DFT results

| crystal | space group | system | theory | remark | result |
|---|---|---|---|---|---|
| clean m-HfO₂(001) | - | etch step *HfBr + HBr(g) → *HfBr-Br + H (on 1 O) (HBr splitting its H-Br bond; once the site has reacted with 1 HBr), A = 1.06 nm² per surface cell | r2SCAN+rVV10 | not checked against measurements; the surface is metastable, as it has a lower form | E_ads of the reactant prior to reaction (more negative = stronger binding) -0.54 eV; E(product) − E(separated reactants) -1.23 eV |
| SiH₂I₂ adsorbate on a hydroxylated TiO₂(001) anatase surface with a terminal OH coverage of 4.7 per nm² | - | molecular adsorption, coverage 0.78 nm⁻² | RPBE-D3//r2SCAN+rVV10 | not checked against measurements; the real surface's reconstruction is left out; at best metastable, as a reacted form is lower in r2SCAN+rVV10 | adsorption energy E_ads (negative = exothermic) -0.64 eV |
| reaction 2 Al(CH3CH(CH2)CH3)3(g) + 1/2 [RhCl(CO)2]2(g) → RhAl(s) + Al(CH3CH(CH2)CH3)2Cl(g) + 4 CH3C(CH2)CH3(g) + 2 CO(g) + 2 H2(g) | - | - | ωB97M(2) with measured sublimation enthalpies and rev-vdW-DF2's formation energy of the solid | the same calculation in ωB97M-V missed its lab check | ΔH_r at 298 K 0.47 eV |
| gas-phase dissociation SiH3(OSiMe3) → SiH3 + OSiMe3 | - | - | ωB97M-V//ωB97X-D3(BJ) | not checked against measurements | bond cleavage energy at 0 K 5.50 eV |
| SiC | F-43m, No. 216 | C-site S at the (111) ISF, charge state 0, relative to its bulk site | PBEsol on rescaled r2SCAN geometries (VASP) | not checked against measurements; the charge may not stay on the guest | site energy at 0.3 Å from the fault center toward the anion face (hexagonal stacking) 0.758 eV; site energy at 2.2 Å from the fault center toward the cation face (hexagonal stacking) 0.452 eV; relative energy of the site with local cubic stacking 4.7 Å from the fault midplane on the cation-face side 0.183 eV |
| decomposition of surface-bound CHCC to surface-bound CH and C2 on silicon-terminated NbSi₂(10-12) | - | - | RPBE//rev-vdW-DF2 | the surface itself rearranges | activation barrier relative to the adsorbed reactant 1.39 eV |
| gaseous MoO2F2 | - | name: difluorodioxomolybdenum | r2SCAN-D4//ωB97X-D3(BJ) | not checked against measurements | vertical ionization energy 12.19 eV; ionization energy (adiabatic) 11.86 eV; EA_vert 0.76 eV; adiabatic electron affinity (AEA) 1.85 eV; negative-ion vertical detachment energy 2.50 eV |
| substitutional nitrogen impurity (N_O) in amorphous In-Ga-Zn-O of composition In:Ga:Zn = 2:1:1 | - | on a fourfold-coordinated O site with Zn (1.91, 1.95 Å) and In (2.18, 2.28 Å) neighbors in the defect-free host | DD-PBE0 | a learned potential made the glass; not checked against measurements, and a related check on crystals missed; one site in one model | (1+/1-) charge transition level below the CBM 1.20 eV; (1+/1-) charge transition level above the VBM 2.11 eV |
| amorphous InGaZnO₄ (a-InGaZnO₄) | - | Zn atom (with a share of the trapped electrons; neighbours O at 1.89 and 2.01 Å; nearest metal Ga at 2.48 Å; 1.63 Å from the defect) at an O vacancy (charge 0; the missing O was bonded to 1 Ga and 2 Zn; nearest metals Zn at 1.6 Å, Ga at 1.7 Å, Zn at 1.8 Å, Zn at 2.7 Å and Zn at 3.3 Å) | r2SCAN | not checked against measurements; a learned potential made the glass; with the core hole its sign may differ | initial-state Zn 1s core-level shift (CLS) from the mean Zn binding energy in the defect-free film 1.35 eV; Zn 1s binding energy shift without final-state effects, relative to the same atom in the absence of the defect 0.54 eV |
| Mo(OH)Cl₄(a) → MoOCl₄(a) + H(a) on the Si-terminated (112) face of the tetragonal polymorph of MoSi₂ | - | - | RPBE//rev-vdW-DF2 | - | activation barrier relative to the adsorbed reactant 1.08 eV |
| gaseous bis(benzene)molybdenum (Mo(C6H6)2) | - | Mo atom (bonded to 12 C), isolated molecule | r2SCAN ΔSCF on r2SCAN+rVV10 geometries | its lab check passed, but lacked some of these elements; less sure for a transition metal in a compound | core-level Mo 3d5/2 binding-energy shift (relative to Mo bonded to 6 C in gaseous hexacarbonylmolybdenum) -2.42 eV; initial-state part of the Mo 3d5/2 shift (relative to Mo bonded to 6 C in gaseous hexacarbonylmolybdenum) -2.19 eV; final-state (screening) part of the Mo 3d5/2 shift (relative to Mo bonded to 6 C in gaseous hexacarbonylmolybdenum) -0.23 eV |
| clean ruthenium (0001) surface | - | RuO4 adsorbed on a full inhibitor layer of benzotriazole (bound by benzotriazole → C6H5N3*; 1.9 per nm²), less one molecule per cell,, slab cell with a surface area of 1.57 nm² | r2SCAN+rVV10 | - | d(O_ads–Ru_surf), shortest 1.95 angstrom; height of the precursor's Ru relative to the undisturbed layer's topmost non-H atom 0.5 angstrom; net Bader charge of the adsorbed molecule -1.40 e |
| SiO2 on Si(001) | - | Si atom (bonded to 3 O at 1.61 to 1.62 Å and 1 Si at 2.32 Å; 1.4 Å from the defect's centre; 5.1 Å into the amorphous SiO2 from the interface) at an O vacancy (charge 0; 5.3 Å into the amorphous SiO2 from the interface) in a stack | r2SCAN ΔSCF on HSE06 geometries | atoms' shifts narrowly missed their lab check; one small model of the interface; the frozen core made Si's shifts 12% too large in test molecules; includes this model's interface dipole | ΔBE(Si 2p) vs. the interior mean of defect-free Si 3.34 eV |
| P42/nmc-phase Hf₀.₅Zr₀.₅O₂ whose cation sites are 6.25% La and whose O sites are 1.56% vacant, the vacancies compensating the dopant | - | +3% biaxial strain relative to the polar phase's (111) plane, lowest-energy orientation for this phase, one Hf₁₅Zr₁₅La₂O₆₃ SQS cell | HSE06 on r2SCAN+rVV10 geometries | the same calculation in r2SCAN+rVV10 missed its lab check; the tetragonal cell is distorted, and is tetragonal only on average | total energy relative to the ferroelectric orthorhombic (Pca2_1) film 8.1 meV per formula unit |
| P42/nmc-phase ZrO₂ whose cation sites are 6.25% Sr and whose O sites are 3.12% vacant, the vacancies compensating the dopant | - | unstressed, disorder represented by a single Zr₃₀Sr₂O₆₂ quasirandom cell | r2SCAN | not checked against measurements | shortest lattice parameter of the pseudocubic cell 5.123 angstrom; intermediate pseudo-cubic cell parameter 5.138 angstrom; longest pseudocubic lattice constant 5.200 angstrom |
| gas-phase dissociation SnMe3I⁺ → SnMe3 + I⁺ | - | - | ωB97M-V//ωB97X-D3(BJ) | not checked against measurements | fragmentation energy at 0 K 4.75 eV |
| Rh–Ta pair (neutral atoms, isolated) | - | lowest-energy state found, with respect to the isolated atoms | scalar-relativistic Hartree-Fock | not checked against measurements | interaction energy at a separation of 0.8 Å 638.2 eV; interaction energy at a separation of 0.9 Å 374.8 eV; interaction energy at a separation of 1 Å 223.5 eV |
| Si–H oxidation in Si(SiH₃)(SnH₃)(OH)–H (SiGeSn cluster model) by H₂O₂(aq) | - | oxidation in a single elementary step, 1 molar etchant, 3 more waters included explicitly | ωB97M-V/SMD//B3LYP-D4 | this method missed its lab check; B3LYP-D4 and ωB97M-V disagree, so the saddle may be misplaced; a lower path may exist; probably too high, as this functional overestimates saddles with a long O-O bond | Gibbs free energy of activation ΔG‡ at 25 °C for the greatest climb from the reactants or any previously reached minimum 162.1 kJ/mol; log10(k_Eyring/s⁻¹) per bond at 25 °C with 1 mol/L etchant -15.6; log10 of the dilute-limit bimolecular TST rate constant per bond in M⁻¹ s⁻¹ at 25 °C -15.6 |
| amorphous Ga₂O₃ (a-Ga₂O₃) | - | O atom (bonded to 3 Ga; 2.91 Å from the defect) at interstitial H (charge +1; as a hydroxyl; nearest metals Ga at 2.5 Å, Ga at 2.7 Å, Ga at 2.8 Å, Ga at 2.8 Å and Ga at 2.8 Å) | LAK on r2SCAN geometries | such values missed their lab check; a learned potential made the glass | ¹⁷O QCC (C_Q) 4.56 MHz |
| Pca21-phase HfO₂ with Zr on 25% of cation sites, the Zr dopants taking adjacent cation planes normal to the polar phase's c axis in succession | - | polarization flipped uniformly in a stress-free Hf₂₄Zr₈O₆₄ cell, Pbcm route with oxygen moving to the other side of the cation planes | HSE06 on r2SCAN+rVV10 geometries | - | calculated electronic band gap (at the transition state) 5.81 eV |
| CuAl2 | I4/mcm | 0.2 at.% excess Al | PBEsol + dilute-defect thermodynamics | the same calculation in r2SCAN missed its lab check on diffusion in compounds; a lower path may exist | apparent c-axis diffusion activation energy at 300 °C, Cu antisite–vacancy complex mechanism, formation plus migration 3.48 eV |
| cubic SrTiO3 | Pm-3m | Li on Sr's site | r2SCAN with HSE06 band edges | the host's gap is unsure; the carriers probably lie mostly on the host's atoms; this method missed its lab check | (1+/1-) charge transition level above the VBM 0.56 eV; (1+/1-) charge transition level below the CBM 2.77 eV |
| O₃/Co(0001), clean surface | - | molecular adsorption, coverage 1.19 nm⁻² | rev-vdW-DF2 | at best metastable, as a reacted form is lower in r2SCAN+rVV10 | shortest O-Co bond length between adsorbate and surface 1.84 angstrom |
| the gas-phase dissociative electron attachment e⁻ + FeCp(NH2) → FeCp⁻ + NH2 | - | - | B2GP-PLYP-D3(BJ)//ωB97X-D3(BJ) | not checked against measurements | thermochemical threshold at 0 K 2.94 eV |